Q: What does r²SCAN give for lanthanum zinc oxide (La₂ZnO₄) [Pnma]?
A: The La 5d electron count per atom (filled states) is 1.1, the VBM-referenced center of mass of the occupied La 5d partial DOS is -1.95 eV, the La 4f electron count per atom (filled states) is 0.2, the VBM-referenced center of mass of the occupied La 4f partial DOS is -1.02 eV, the Zn 3d electron count per atom (filled states) is 9.9 and the VBM-referenced center of mass of the occupied Zn 3d partial DOS is -5.02 eV.

Q: What does r²SCAN+rVV10 give for barium platinum silver antimonide (BaPtAgSb₂) [P4/nmm]?
A: The Ba 5p electron count per atom (filled states) is 6.0, the occupied Ba 5p band center relative to the Fermi level is -13.60 eV, the Pt 5d electron count per atom (filled states) is 9.1, the occupied Pt 5d band center relative to the Fermi level is -3.68 eV, the Ag 4d electron count per atom (filled states) is 9.8 and the occupied Ag 4d band center relative to the Fermi level is -4.83 eV.

Task: estimate the r²SCAN result for intermetallic Ca₂MgRh₂ [P4/mbm].
Answer: Rh 4d electron count per atom (filled states) 8.9 and occupied Rh 4d band center relative to the Fermi level -1.69 eV

Q: What does r²SCAN give for intermetallic RhPd₄Al₅ [P4/mmm]?
A: The Rh 4d electron count per atom (filled states) is 8.5, the occupied Rh 4d band center relative to the Fermi level is -3.43 eV, the Pd 4d electron count per atom (filled states) is 9.4, the occupied Pd 4d band center relative to the Fermi level is -4.19 eV, the Al 3p electron count per atom (filled states) is 2.2 and the occupied Al 3p band center relative to the Fermi level is -4.46 eV.

Task: estimate the r²SCAN+rVV10 result for K2CdBr3Cl [Immm].
Answer: Cl 3p electron count per atom (filled states) 5.7 and VBM-referenced center of mass of the occupied Cl 3p partial DOS -1.83 eV

Task: estimate the r²SCAN result for Mg4RhGa [I4/mcm].
Answer: Rh 4d electron count per atom (filled states) 8.9, occupied Rh 4d band center relative to the Fermi level -2.47 eV, Ga 4s electron count per atom (filled states) 1.5, occupied Ga 4s band center relative to the Fermi level -6.82 eV, Ga 4p electron count per atom (filled states) 3.5 and occupied Ga 4p band center relative to the Fermi level -2.58 eV

Task: estimate the r²SCAN+rVV10 result for thallium indium iodide (Tl₂In₃I₅) [C2/m].
Answer: Tl 6s electron count per atom (filled states) 2.0, VBM-referenced center of mass of the occupied Tl 6s partial DOS -4.95 eV, Tl 6p electron count per atom (filled states) 1.0, In 5s electron count per atom (filled states) 1.9, VBM-referenced center of mass of the occupied In 5s partial DOS -3.23 eV and In 5p electron count per atom (filled states) 1.0

Q: What does r²SCAN give for intermetallic TiNi₄Ga [C2/m]?
A: The Ti 3d electron count per atom (filled states) is 3.0, the occupied Ti 3d band center relative to the Fermi level is -2.55 eV, the Ni 3d electron count per atom (filled states) is 8.9, the occupied Ni 3d band center relative to the Fermi level is -2.00 eV, the Ga 4s electron count per atom (filled states) is 1.3 and the occupied Ga 4s band center relative to the Fermi level is -7.67 eV.

Task: estimate the r²SCAN result for intermetallic Co₅Ni₆Rh [Cmmm].
Answer: Co 3d electron count per atom (filled states) 7.7, occupied Co 3d band center relative to the Fermi level -3.01 eV, Ni 3d electron count per atom (filled states) 8.8, occupied Ni 3d band center relative to the Fermi level -2.39 eV, Rh 4d electron count per atom (filled states) 8.4 and occupied Rh 4d band center relative to the Fermi level -3.32 eV

Q: What does r²SCAN give for intermetallic Fe₆CoAl [Cmmm]?
A: The Fe 3d electron count per atom (filled states) is 6.8, the occupied Fe 3d band center relative to the Fermi level is -2.69 eV, the Co 3d electron count per atom (filled states) is 7.7, the occupied Co 3d band center relative to the Fermi level is -2.86 eV, the Al 3p electron count per atom (filled states) is 2.8 and the occupied Al 3p band center relative to the Fermi level is -3.93 eV.

Task: estimate the r²SCAN+rVV10 result for potassium manganese plutonium selenide (K₃MnPu₂Se₆) [C2/m].
Answer: K 3p electron count per atom (filled states) 6.0, occupied K 3p band center relative to the Fermi level -14.11 eV, Mn 3d electron count per atom (filled states) 5.3, occupied Mn 3d band center relative to the Fermi level -3.32 eV, Pu 6d electron count per atom (filled states) 2.2 and Pu 5f electron count per atom (filled states) 5.2

Q: What does r²SCAN give for intermetallic LaYAgZn [P4mm]?
A: The Ag 4d electron count per atom (filled states) is 9.7, the occupied Ag 4d band center relative to the Fermi level is -5.17 eV, the Zn 3d electron count per atom (filled states) is 9.9 and the occupied Zn 3d band center relative to the Fermi level is -7.20 eV.

Q: What does r²SCAN give for intermetallic IrZn₂ [Pnma]?
A: The Ir 5d electron count per atom (filled states) is 8.6, the occupied Ir 5d band center relative to the Fermi level is -2.31 eV, the Zn 3d electron count per atom (filled states) is 10 and the occupied Zn 3d band center relative to the Fermi level is -7.16 eV.

Task: estimate the r²SCAN result for BaPt2Ga2 [P21/c].
Answer: Ga 4p electron count per atom (filled states) 2.3 and occupied Ga 4p band center relative to the Fermi level -3.15 eV

Q: What does r²SCAN give for Ba₂Lu(BO₃)₂Cl [P2₁/m]?
A: The Ba 5p electron count per atom (filled states) is 5.9, the VBM-referenced center of mass of the occupied Ba 5p partial DOS is -10.79 eV, the Lu 5d electron count per atom (filled states) is 1.2, the VBM-referenced center of mass of the occupied Lu 5d partial DOS is -3.35 eV, the Lu 4f electron count per atom (filled states) is 14 and the VBM-referenced center of mass of the occupied Lu 4f partial DOS is -1.71 eV.

Q: What does r²SCAN give for Ir3Zn2 [R-3m]?
A: The Ir 5d electron count per atom (filled states) is 8.1, the occupied Ir 5d band center relative to the Fermi level is -3.32 eV, the Zn 3d electron count per atom (filled states) is 10 and the occupied Zn 3d band center relative to the Fermi level is -7.47 eV.

Q: What does r²SCAN give for ErBiGeO5 [Pbca]?
A: The Er 5d electron count per atom (filled states) is 1.1, the VBM-referenced center of mass of the occupied Er 5d partial DOS is -2.75 eV, the Bi 6s electron count per atom (filled states) is 1.7, the VBM-referenced center of mass of the occupied Bi 6s partial DOS is -7.73 eV, the Bi 6p electron count per atom (filled states) is 1.4 and the VBM-referenced center of mass of the occupied Bi 6p partial DOS is -3.17 eV.

Task: estimate the r²SCAN result for Ti2Co2BiSb [Pm].
Answer: Ti 3d electron count per atom (filled states) 2.9, VBM-referenced center of mass of the occupied Ti 3d partial DOS -1.48 eV, Co 3d electron count per atom (filled states) 8.1, VBM-referenced center of mass of the occupied Co 3d partial DOS -1.36 eV, Bi 6s electron count per atom (filled states) 1.6 and VBM-referenced center of mass of the occupied Bi 6s partial DOS -11.47 eV

Q: What does r²SCAN give for Mg4CuAu2 [R-3m]?
A: The Cu 3d electron count per atom (filled states) is 9.9, the occupied Cu 3d band center relative to the Fermi level is -3.03 eV, the Au 5d electron count per atom (filled states) is 9.8 and the occupied Au 5d band center relative to the Fermi level is -5.30 eV.

Task: estimate the r²SCAN result for lead bismuth fluoride (PbBi₂F₈) [C2/m].
Answer: Bi 6p electron count per atom (filled states) 0.9, VBM-referenced center of mass of the occupied Bi 6p partial DOS -4.15 eV, F 2p electron count per atom (filled states) 5.6 and VBM-referenced center of mass of the occupied F 2p partial DOS -2.76 eV

Q: What does r²SCAN+rVV10 give for C₁₀H₁₀ClN₃O₂S [P-1]?
A: The N 2p electron count per atom (filled states) is 2.9, the VBM-referenced center of mass of the occupied N 2p partial DOS is -5.55 eV, the S 3p electron count per atom (filled states) is 3.8, the VBM-referenced center of mass of the occupied S 3p partial DOS is -3.15 eV, the Cl 3p electron count per atom (filled states) is 5.2 and the VBM-referenced center of mass of the occupied Cl 3p partial DOS is -2.81 eV.

Q: What does r²SCAN give for scandium ruthenium silicide (Sc₂RuSi₂) [P4/mbm]?
A: The Sc 3d electron count per atom (filled states) is 1.9, the occupied Sc 3d band center relative to the Fermi level is -2.13 eV, the Ru 4d electron count per atom (filled states) is 7.5, the occupied Ru 4d band center relative to the Fermi level is -2.17 eV, the Si 3p electron count per atom (filled states) is 3.1 and the occupied Si 3p band center relative to the Fermi level is -3.15 eV.

Task: estimate the r²SCAN+rVV10 result for rubidium actinium telluride (RbAcTe₄) [P4/nbm].
Answer: Rb 4p electron count per atom (filled states) 6.0, VBM-referenced center of mass of the occupied Rb 4p partial DOS -11.47 eV, Ac 6d electron count per atom (filled states) 2.0, Ac 5f electron count per atom (filled states) 0.4, VBM-referenced center of mass of the occupied Ac 5f partial DOS -3.04 eV and Te 5s electron count per atom (filled states) 1.8

Task: estimate the r²SCAN+rVV10 result for Sb₂Po₂Se [R-3m].
Answer: Se 4p electron count per atom (filled states) 4.5 and occupied Se 4p band center relative to the Fermi level -3.18 eV